PbSe in #63 by r²SCAN shifted to the HSE06 gap + SOC => computed absorption onset relative to the band gap 0.06 eV, optical absorption edge at 10 μm⁻¹ (direct transitions only) 1.37 eV, α_direct at λ = 589 nm 37 per μm, ideal PCE at 0.5 μm absorber thickness (direct transitions only) 26.1 %
Mg3Nb2O8 in #64 by r2SCAN => single-crystal elastic constant C44 55.6 GPa, single-crystal elastic constant C55 81.9 GPa, single-crystal elastic constant C66 47.5 GPa
InGaCrF6 in #5 by r²SCAN+U => K/μ 2.88, longitudinal speed of sound 3.51 km s⁻¹, transverse elastic wave velocity vt 1.71 km s⁻¹, mean acoustic wave velocity 1.92 km s⁻¹, θD 224 K, theoretical minimum κL 0.59 W m-1 K-1
Pd5InSb in #123 by r2SCAN => E_form -0.51 eV/atom
Nb2V3B6 in #65 by r2SCAN => Re(ε) at 633 nm 1.9, imaginary dielectric function ε2(633 nm) 22
Ca2Cu6Sb5 in I4/mmm, 121Sb Mössbauer spectrum by r2SCAN => site-averaged isomer shift δIS (rel. to InSb) 1.19 mm/s
Au6Sn2Si in #14 by r2SCAN => avg. Bader charge (Au) -0.44 e, avg. Bader charge (Sn) 0.78 e, avg. Bader charge (Si) 1.09 e
Y6PdCu5 in #65 by r2SCAN => single-crystal elastic constant C11 125 GPa, single-crystal elastic constant C12 55.5 GPa, single-crystal elastic constant C13 53.4 GPa, single-crystal elastic constant C22 126 GPa, single-crystal elastic constant C23 53.5 GPa, single-crystal elastic constant C33 127 GPa
Mg2Ga2Al3 in #65 by r2SCAN => magnitude of CQ(Ga) 17.3 MHz, Ga NQR frequency ν_NQR (highest line) 9.41 MHz
InTaS2 in #187 by r2SCAN => L* value 66, a* 6, CIE b* 6, C*ab 8
La3Pd3Ga8 in #71 by r2SCAN => density of electronic states at εF 0.42 per eV per atom
Rb3NaMn2Br8 in #164 by r²SCAN+U+rVV10 => avg. Bader charge (Rb) 0.88 e, avg. Bader charge (Na) 0.87 e, avg. Bader charge (Mn) 1.30 e, avg. Bader charge (Br) -0.76 e
C2H7GdO8S in #2 by r²SCAN+rVV10 => band gap pressure coefficient 78.3 meV/GPa, computed hydrostatic deformation potential of the gap (dE_g/dlnV) -4.05 eV, computed direct band gap deformation potential ∂Eg,dir/∂ln V -4.61 eV, relative change in magnetic moment per unit volumetric strain, (dM/M)/(dV/V) 0.00, bulk modulus 51.8 GPa
Mg13Ga16 in #217 by r2SCAN => avg. Bader charge (Mg) 1.45 e, avg. Bader charge (Ga) -1.18 e
cuprostibite (Cu2Sb) by r2SCAN => bare conduction-electron plasma energy Ep 6.53 eV, minimum Drude plasma frequency over polarization directions 5.71 eV, energy of the lowest-lying plasmon 15.34 eV, absorptance averaged over the solar spectrum in the opaque limit 36 %, light transmittance τv of a 10 nm layer 23 %, hyperbolic window width 0.00 eV
Bi3Pt3O11 in #201 by r2SCAN (remark: metallic, and in good metals electrons carry most of the heat) => K/μ 2.51, longitudinal speed of sound 4.72 km s⁻¹, transverse elastic wave velocity vt 2.41 km s⁻¹, mean acoustic wave velocity 2.70 km s⁻¹, θD 349 K, theoretical minimum κL 1.0 W m-1 K-1
Fe4Te3Se in P1 by HSE06 => computed Eg (direct) 1.50 eV, computed band gap including spin-orbit coupling 1.49 eV
CaGa2Al4 in P42/mnm by r2SCAN => principal EFG component Vzz at the Ca site 0.42 ×10²¹ V/m², EFG asymmetry parameter η at the Ca site 0.06, magnitude of CQ(Ca) 0.419 MHz, Ca NQR frequency ν_NQR (highest line) 0.090 MHz, principal EFG component Vzz at the Ga site -1.14 ×10²¹ V/m², EFG asymmetry parameter η at the Ga site 0.34
NaBS4O14 in #14 by HSE06 => computed band gap 7.87 eV
Mg2TiO4 in #91 by r2SCAN => single-crystal elastic constant C11 284 GPa, single-crystal elastic constant C12 71.9 GPa, single-crystal elastic constant C13 126 GPa, single-crystal elastic constant C33 222 GPa, single-crystal elastic constant C44 108 GPa, single-crystal elastic constant C66 50.8 GPa
BaZrAs2 in #166 by r²SCAN+rVV10 => unscreened plasma frequency 1.96 eV, r.m.s. Fermi speed 5.58 ×10⁵ m/s, product of electrical resistivity ρ and carrier mean free path λ 72.5 ×10⁻¹⁶ Ω m², smallest principal plasma frequency 1.80 eV, ωp,max 2.04 eV, best-axis ρλ 67.4 ×10⁻¹⁶ Ω m²
LaAg2Zn3 in #63 by r2SCAN => Zn–Zn nearest-neighbor distance 2.48 Å, dNN(Ag–Zn) 2.59 Å, dNN(La–Zn) 3.24 Å
ScIn2Ga in P4/mmm by r2SCAN => single-crystal elastic constant C11 121 GPa, single-crystal elastic constant C12 47.2 GPa, single-crystal elastic constant C13 48.0 GPa, single-crystal elastic constant C33 102 GPa, single-crystal elastic constant C44 23.0 GPa, single-crystal elastic constant C66 28.1 GPa
NaAg2SbBr8 in #10 by r²SCAN+rVV10 => total spin magnetic moment with spin-orbit coupling 0.70 μB per formula unit